Calculated properties

Compound  Space group  Case  Theory  Remark  Result
aluminium antimonide  F4̄3m, no. 216  (111)[11̄0] shear loading, all other σ_ij = 0  RPBE  the same calculation in r2SCAN missed its lab check  ideal shear strength (first maximum of the true stress) 4.44 GPa
amorphous-phase In₂O₃  -  In atom (bonded to 5 O; 2.48 Å from the defect) at an O vacancy holding one H (charge +1; as H on metal; the missing O was bonded to 4 In; nearest metals In at 2.1 Å, In at 2.1 Å, In at 2.4 Å, In at 2.5 Å and In at 3.5 Å)  LAK on r2SCAN geometries  such values missed their lab check, which had only other elements; a learned potential made the glass; the sign means little, as η is near 1  quadrupole coupling constant C_Q of ¹¹⁵In -165 MHz
reaction Ru(dmbd)(CO)3* → Ru(dmbd)(CO)2* + CO* on Ru(0001) precovered with 10.1 H per nm²  -  1.59 nm² cell, dmbd: 2,3-dimethylbutadiene  harmonic transition-state theory on r2SCAN+rVV10//rev-vdW-DF2  the same calculation in rev-vdW-DF2 missed its lab check on clean surfaces' barriers; a ligand is bound by another atom than usual; the search may have missed a lower arrangement of the layer; may be too fast, as any rise to the separated fragments isn't counted  lg(k_fwd/s⁻¹) at 200 °C 11.8; lg(k_fwd/s⁻¹) at 300 °C 12.1; lg(k_fwd/s⁻¹) at 400 °C 12.2
gas-phase proton-transfer reaction BCl₃ + (CH₃)₃CNH₂ → BCl₂NHC(CH₃)₃ + HCl  -  -  transition-state theory with Eckart tunneling on PW6B95-D3(BJ)//ωB97X-D3(BJ)  the same calculation in ωB97M-V missed its lab check on rates  log₁₀ of the rate coefficient in cm³ molecule⁻¹ s⁻¹ at 100 °C in the high-pressure limit -16.0; log₁₀ of the rate coefficient in cm³ molecule⁻¹ s⁻¹ at 200 °C in the high-pressure limit -15.7; log₁₀ of the rate coefficient in cm³ molecule⁻¹ s⁻¹ at 300 °C in the high-pressure limit -15.6; log₁₀ of the rate coefficient in cm³ molecule⁻¹ s⁻¹ at 400 °C in the high-pressure limit -15.4
zirconium oxide  P2₁/c, no. 14  monoclinic baddeleyite phase, a < b < c, β = 99°, [001] tension, all other stress components relaxed  r2SCAN meta-GGA  past the peak, where the crystal may have given way  lateral strain ε_lat normal to the plane containing the load axis and [010] at 8.4% longitudinal tensile strain -0.5 %
a-Si₃N₄ with 4.3 NH₂/nm² and 4.3 NH/nm²  -  etch step (*N)SiF3 + HF(g) + HF(g) → *NH + HF(g) + SiF4(g) (HF breaking the last Si-N back bond, with a second HF as the proton's relay; once the site has reacted with 2 HF; the site also has a dative bond to *NH2), initial d(Si–F) = 1.61, 1.61 and 1.63 Å, d(Si–N) = 1.73 and 2.15 Å at the reacting Si, 1.73 Å bond cleaved, 1.16 nm² supercell  HSE06-D3(BJ)//r2SCAN+rVV10  not checked against measurements; its edge-sharing tetrahedra may be unusually reactive; one patch of a glass that a learned potential made; one site of one small amorphous model; the by-product is still bonded; the surface is metastable, as it has a lower form  final-state energy relative to the separated reactants (products still adsorbed) -1.36 eV; total desorption energy of the two gaseous products 1.02 eV
amorphous InGaZnO_x (In/Ga/Zn molar ratio 5/1/6)  -  O atom (bonded to 1 In and 3 Zn; 3.38 Å from the defect) at interstitial H (charge -1; as H on metal; nearest metals Zn at 1.7 Å, In at 1.9 Å, Zn at 2.2 Å, Zn at 3.3 Å and In at 3.5 Å)  HSE06 on r2SCAN geometries  such values missed their lab check; a learned potential made the glass; usually not the lowest form at this charge  ¹⁷O quadrupole coupling C_Q (eQV_zz/h) 2.81 MHz
A-type lanthanum(III) oxide  -  oxygen self-interstitial, total magnetic moment 1 μB for q = +1 and 0 μB for q = 0  HSE06 hybrid DFT  one charge is never the lowest (negative U); such energies were too low in their lab check  vertical emission energy for radiative electron capture at charge state +1 3.43 eV
magnesium monoxide  -  gold incorporated on the magnesium sublattice, charge +2, spin 1/2, about D4h symmetry, nucleus: Au with 6 O at 2.02 to 2.21 Å, part of the defect and with the most spin  r2SCAN on HSE06 geometries  transition-metal guests' couplings missed their lab check; the orbital term is left out, and may be large  isotropic hyperfine parameter a for ¹⁹⁷Au -52.5 MHz; b(¹⁹⁷Au) (A_∥ = A_iso + 2b) 16.9 MHz
copper  Fm3̄m, no. 225  substitutional Al-Co pair (both on Cu sites), 108-site supercell, pair separation 4.38 Å, lattice-site separation 4.37 Å, 2 common host neighbors  r2SCAN meta-GGA  -  nearest Co–Cu separation 2.53 Å; offset Δr(Co) from the lattice site 0.01 Å
interstitial oxygen near the interface between amorphous HfO₂ and the underlying amorphous In₂O₃  -  1.7 Å into the amorphous HfO2 from interface 2, bonded to 2 In + 1 O at charge +2, bonded to 2 Hf + 1 In at charge -2, Fermi level at the VBM of amorphous In2O3, against O2 molecules  HISS  one site in one model; includes a wider rearrangement of the stack; the defect moves or rebonds away from this site; not converged with the cell's size; not checked against measurements  E_f (q = -2) 4.98 eV
gas-phase dissociation LaCl3(SMe2) → LaCl2(SMe2) + Cl  -  -  CCSD(T)//ωB97X-D3(BJ)  not checked against measurements  bond dissociation energy D_0 5.55 eV